Simulation summary

In3GaTe10 (Cm, no. 8) by rev-vdW-DF2 => energy of mixing from Ga2Te5 and In2Te5 in the Cmc21 structure 2.541 meV/atom
Rb3Na2AuSb2 (R-3m, no. 166) by PET-MAD-S 1.6 (machine-learned potential) => bulk modulus 19 GPa